When tetragonal GaY₂La (space group P4/mmm) is calculated with rev-vdW-DF2, the electronic density of states near the Fermi level (within about 0.2 eV) is 0.943 states/eV per atom and the mean Fermi speed is 3.242 10⁵ m/s.
We ran AM05 on monoclinic CrAs₂ (chromium diarsenide) (space group C2/m) (+4.5% strain applied along the [001] axis) and found that its volume per atom is 15.1 Å³/atom.
We ran PET-OMat-S (machine-learned potential) on monoclinic NiNb (space group P2₁/m) and found that its bulk elastic modulus is 183 GPa.
When SrCaSn3O8 (space group Cm) is calculated with DFT (PBEsol) (remark: doubtful), the harmonic mean of the directional hole effective masses is 4.708 m₀.